Simulation summary

monoclinic Co6O12H5 (space group P2_1/m); r²SCAN+U; density ρ 5.33 g/cc; decomposition energy (negative if stable) 25 meV/atom
Ni6HgIn (space group P-6m2); r²SCAN+rVV10; density ρ 10.99 g/cc; decomposition energy (negative if stable) 129 meV/atom; cohesive energy of the solid 4.03 eV/atom; DOS(EF) 0.93 per eV per atom
tetragonal WTa2SnAlLiO12 (space group P-42_1m); r2SCAN; density ρ 7.41 g/cc; decomposition energy (negative if stable) 23 meV/atom; cohesive energy of the solid 6.38 eV/atom
YSc2Ge6SbTe12 (space group P-1); r2SCAN; density ρ 5.61 g/cc; decomposition energy (negative if stable) 63 meV/atom; cohesive energy of the solid 3.48 eV/atom
monoclinic indium tantalum fluoride InTaF6 (space group P2/c); r2SCAN; density ρ 5.01 g/cc; decomposition energy (negative if stable) -66 meV/atom; cohesive energy of the solid 5.09 eV/atom
tetragonal CsScOCN2 (space group P4/nmm); r²SCAN+rVV10; density ρ 3.31 g/cc; cohesive energy of the solid 5.69 eV/atom
trigonal lanthanum protactinium nickel silicide LaPaNi2Si2 (space group P-3m1); r2SCAN; density ρ 7.89 g/cc; decomposition energy (negative if stable) -7 meV/atom; cohesive energy of the solid 5.57 eV/atom; DOS(EF) 0.34 per eV per atom
RbNaCaLu4O8 (space group P21/m); r2SCAN; density ρ 6.85 g/cc; decomposition energy (negative if stable) 26 meV/atom; cohesive energy of the solid 6.22 eV/atom
monoclinic copper oxide Cu19O10 (space group P2/m); r²SCAN+U+rVV10; density ρ 6.23 g/cc
hexagonal tantalum niobium carbide TaNb5C6 (space group P6_3/mcm); r2SCAN; density ρ 8.87 g/cc; decomposition energy (negative if stable) 14 meV/atom; cohesive energy of the solid 7.79 eV/atom; DOS(EF) 0.23 per eV per atom
tetragonal NaKSbOF5 (space group P42_12); r2SCAN; density ρ 3.32 g/cc; decomposition energy (negative if stable) 60 meV/atom; cohesive energy of the solid 3.90 eV/atom
trigonal Si2Te3 (silicon telluride) (space group P-31m); rev-vdW-DF2; density ρ 5.19 g/cc; decomposition energy (negative if stable) 38 meV/atom; DOS(EF) 0.41 per eV per atom; vs expt.: Si2Te3 (hexagonal, P-31c): density = 4.5 g/cm³
trigonal Hg2Zr2Hf2CN2 (space group P-3m1); r2SCAN; density ρ 11.78 g/cc; cohesive energy of the solid 5.88 eV/atom; DOS(EF) 0.219 per eV per atom
monoclinic strontium calcium lead sulfide Sr2Ca3PbS6 (space group C2/m); r²SCAN+rVV10; density ρ 3.87 g/cc; decomposition energy (negative if stable) 18 meV/atom; cohesive energy of the solid 4.84 eV/atom
trigonal Ni-Au-Al compound Ni43Au14Al2 (space group P-3); r2SCAN; density ρ 12.18 g/cc; decomposition energy (negative if stable) 43 meV/atom; cohesive energy of the solid 4.34 eV/atom; DOS(EF) 0.86 per eV per atom
tetragonal Ta-Pt compound TaPt (space group P4/mmm); r2SCAN; density ρ 19.36 g/cc; cohesive energy of the solid 7.51 eV/atom; DOS(EF) 0.502 per eV per atom
trigonal Ta2Ti5Si2N10 (space group P-3m1), nonmagnetic calculation; r2SCAN; density ρ 6.91 g/cc; cohesive energy of the solid 6.61 eV/atom; DOS(EF) 0.275 per eV per atom
rhombohedral calcium thorium tin arsenide Ca4Th3Sn2As8 (space group R-3m); r²SCAN+rVV10; density ρ 6.17 g/cc; decomposition energy (negative if stable) 0 meV/atom; cohesive energy of the solid 4.80 eV/atom; DOS(EF) 0.09 per eV per atom
triclinic In14Mg9GeS32 (space group P1); r2SCAN; density ρ 3.90 g/cc; decomposition energy (negative if stable) 31 meV/atom; cohesive energy of the solid 3.66 eV/atom
trigonal cadmium telluride Cd17Te2 (space group P321); r²SCAN+rVV10; density ρ 7.71 g/cc; decomposition energy (negative if stable) 66 meV/atom; cohesive energy of the solid 1.50 eV/atom; DOS(EF) 0.21 per eV per atom
rhombohedral Mg3TeO6 (magnesium orthotellurate) (space group R-3); r2SCAN; density ρ 4.47 g/cc; decomposition energy (negative if stable) -49 meV/atom; cohesive energy of the solid 4.78 eV/atom; vs expt.: density = 4.47 g/cm³ (rhombohedral Mg3TeO6 type, X-ray density)
tetragonal scandium nickel tin telluride Sc2Ni2SnTe (space group I-42d); r²SCAN+rVV10; density ρ 6.73 g/cc; decomposition energy (negative if stable) -43 meV/atom; cohesive energy of the solid 4.93 eV/atom
tetragonal Mn-Fe-Au compound MnFeAu2 (space group I4/mmm); r2SCAN; density ρ 13.22 g/cc; decomposition energy (negative if stable) 149 meV/atom; cohesive energy of the solid 3.74 eV/atom; DOS(EF) 0.44 per eV per atom
rhombohedral lanthanum actinium gallium nitride LaAc2GaN3 (space group R-3m); r2SCAN; density ρ 7.53 g/cc; decomposition energy (negative if stable) 33 meV/atom; cohesive energy of the solid 5.25 eV/atom; DOS(EF) 0.06 per eV per atom